DFT-HSE06 gives PbS (Pm-3m) (at 3 GPa) a theoretical E_g of 0.00 eV. When PbS (Fm-3m) at ambient pressure is measured, the band gap is 0.42 eV (300 K).
HSE06@PBE predicts that triclinic Rb₄SiO₄ (P-1) (-3% [100] uniaxial strain, lateral dimensions fixed) has a theoretical E_g of 4.47 eV.
DFT-r2SCAN predicts that cubic In₃GeN (Pm-3m) (pressurized to 12 GPa) has a theoretical E_g of 0.00 eV.
r²SCAN+rVV10 gives rhombohedral NiAgCu₅ (R3m) (under biaxial strain of +2% in the (0001) plane) a theoretical E_g of 0.00 eV.